Calculated properties

formula & system & theory & remark & result \\
\hline
freestanding HfO2 membrane with (110) faces and 6 cation layers, derived from the tetragonal P42/nmc polymorph & 3.6 × 3.6 × 5.2 Å cell setting, 2×1 lateral supercell, adsorbate-free, no symmetry breaking allowed & one-shot HSE06 on r2SCAN+rVV10 orbitals and geometries & this method missed its lab check; keeps its phase only while its symmetry is held; the k-mesh can miss a band edge & ionization energy from the bulk VBM averaged over both surfaces 9.02 eV \\
free-standing (101) slab of polar orthorhombic (Pca21) ZrO2 with 8 cation layers & polar c axis, F⁻ adsorption on the positive face and F-for-O substitution on the negative face, 2 of each per 37 Å² surface cell & one-shot HSE06 on r2SCAN+rVV10 orbitals and geometries & this method missed its lab check; the k-mesh can miss a band edge & IP (bulk VBM, P⁺ surface) 8.41 eV; ionisation energy from the bulk band edge (polarisation's negative face) 6.64 eV \\
free-standing (010) slab of polar orthorhombic (Pca21) Hf0.5Zr0.5O2 with 6 cation layers & alternating hafnium and zirconium planes, polar along c, strained +1.5% in both in-plane directions, both faces bare & r2SCAN+rVV10 & the same calculation in HSE06 missed its lab check; it may have no barrier to the lower form; only metastable; the k-mesh can miss a band edge & ionization energy from the bulk VBM averaged over both surfaces 7.83 eV \\